Computed values

When an O atom (neighbours Ga at 1.83 Å (which has 5 O), Ga at 1.89 Å (5 O), In at 2.13 Å (5 O)) in amorphous InGaZnO4 (cooled at 270 K/ps) (defect-free, quenched sample 5, rearranged to a lower form, 1 eV broadening, energy scale calibrated to ZnO's measured peak) is calculated with r2SCAN with a full core hole (remark: not checked against measurements; a learned potential made the glass), the cross section at the 1st of 2 maxima in the O K-edge NEXAFS spectrum is 1.06 Mb and the cross section at the 2nd of 2 maxima in the O K-edge NEXAFS is 0.75 Mb.
We ran LAK with a full core hole on r2SCAN geometries on an O atom (neighbours Ga at 1.83 Å (which has 4 O), Ga at 1.83 Å (4 O), Ga at 1.98 Å (5 O)) in a-GaZnO (Ga:Zn = 5:1) (defect-free, quenched sample 7, 1 eV broadening, energy scale calibrated to ZnO's measured peak) (remark: not checked against measurements; a learned potential made the glass) and found that its cross section at the 1st of 4 maxima in the O K-edge NEXAFS spectrum is 0.98 Mb, its cross section at the 2nd of 4 maxima in the O K-edge NEXAFS is 0.98 Mb, its O K-edge NEXAFS cross section at the 3rd of 4 maxima is 0.75 Mb and its σ_abs at the 4th of 4 O K-edge maxima is 0.39 Mb.